First-principles data

When CdPbBiSb (I2₁2₁2₁) is calculated with DFT (r2SCAN), the volume is 38 Å³/atom. When MnRu₃ (Pmmn) (+2.4% biaxial strain in the (001) plane, other dimensions held) is calculated with DFT (PBEsol), the density of states within about 0.2 eV of the Fermi level is 0.954 states/eV per atom, the spin polarisation near the Fermi level is 0.19 %, the largest spin moment on one atom is 1.055 μB, the energy relative to the unstrained cell is 32.24 meV/atom and the mean in-plane stress, positive in tension is 15.60 GPa. When Sr₂Pt₄AgSb₃ (P-4m2) (-1.5% uniaxial strain along [001]) is calculated with rVV10 (remark: doubtful), the density of states within about 0.2 eV of the Fermi level is 0.380 states/eV per atom. We ran DFT (PBEsol) on Cr3Hf2Ta3C8 (P2/m) (+4.5% uniaxial strain along [001]) and found that its lattice constant a is 5.327 Å, its lattice constant b is 3.083 Å, its lattice constant c is 10.46 Å, its density is 11.33 g/cm³, its mean distance to the nearest neighbour is 2.143 Å and its shortest distance from Ta to its first shell of neighbours is 2.193 Å. We ran DFT (r2SCAN) on ScAl₂P₆ (P6/mmm) and found that its volume is 19 Å³/atom. We ran PBEsol+D3 on Mg₅Zn₃S₈ (Pm) and found that its calculated smallest direct gap is 2.590 eV. When Hf₄BN₃ (Pm-3m) is calculated with DFT (PBEsol), the Poisson's ratio (Hill average) is 0.219, the longitudinal speed of sound in a polycrystal is 6.098 km/s, the transverse speed of sound in a polycrystal is 3.659 km/s and the elastic Debye temperature is 528.9 K. We ran hybrid DFT (HSE06) on Lu₂C₂N₄O (C2/c) (-1% biaxial strain in the (001) plane) and found that its lattice constant a is 12.52 Å, its lattice constant b is 5.726 Å, its lattice constant c is 5.793 Å, its density is 7.338 g/cm³, its mean distance to the nearest neighbour is 1.563 Å and its shortest distance from N to its first shell of neighbours is 1.218 Å. When Co₂Pd₃Ni (C2/m) is calculated with r2SCAN-L, the density of states within about 0.2 eV of the Fermi level is 1.024 states/eV per atom, the spin polarisation near the Fermi level is -73.87 % and the largest spin moment on one atom is 1.965 μB. When AlNbF₈ (Amm2) is calculated with PET-MAD-S 1.6+D3(BJ) (machine-learned potential), the lowest optical phonon at the zone centre (negative if imaginary) is -33.54 cm⁻¹. When Ta₄VCr₅ (P4/mmm) is calculated with DFT (r2SCAN), the calculated band gap is 0.0 eV. When Ag₂ZnSiSSe₃ (Cm) (-2.4% biaxial strain in the (001) plane) is calculated with DFT (PBEsol), the volume is 22 Å³/atom. We ran OFR2 on LaPdAl (C2/m) (remark: doubtful: it includes the strain energy of another functional's geometry) and found that its formation energy is -0.8 eV/atom. We ran DFT (PBEsol) on Y₂Co₆Al₃B (P-6m2) (on the lattice of Y2Ir6Al3B) and found that its density of states within about 0.4 eV of the Fermi level is 1.137 states/eV per atom, its spin polarisation near the Fermi level is -38.50 % and its largest spin moment on one atom is 0.438 μB. We ran SevenNet-0 (machine-learned potential) on GeSi7C2 (R3m) (-0.5% biaxial strain in the (11-20) plane) and found that its volume is 16 Å³/atom. When NbCr₂MnO₈ (Cm) is calculated with DFT (PBEsol), the volume is 12 Å³/atom. When UNi₄Al (F-43m) (+3% biaxial strain in the (001) plane, other dimensions held) is calculated with r2SCAN+rVV10, the density of states within about 0.2 eV of the Fermi level is 1.308 states/eV per atom, the energy relative to the unstrained cell is 28.68 meV/atom and the mean in-plane stress, positive in tension is 10.72 GPa. We ran r2SCAN+D3(BJ) on NbW₃S₃Se₅ (P3m1) (at 2 GPa) and found that its calculated band gap is 0.0 eV. When Pd3Ni13 (P-6m2) (at 5 GPa) is calculated with hybrid DFT (HSE06), the net magnetic moment is 0.8 μB/atom. When SrLaAsSe (R3m) is calculated with DFT (LDA), the calculated band gap is 0.8 eV. We ran hybrid DFT (HSE06) on Na₂PbI₄ (Imma) (Imma order with 62% unlike pairs) and found that its formation energy is -1.1 eV/atom. We ran hybrid DFT (HSE06) on AgAu₃Pb (C2/c) and found that its volume is 20 Å³/atom. We ran DFT (PBEsol) on Nb7Cr (I4/mmm) (remark: without LO-TO splitting) and found that its highest zone-center phonon frequency is 239 cm-1. When K₄Au₂PBi (Amm2) (+2% uniaxial strain along [100]) is calculated with hybrid DFT (HSE06) (remark: doubtful), the hole mass (harmonic mean over directions) is 1.073 m_e.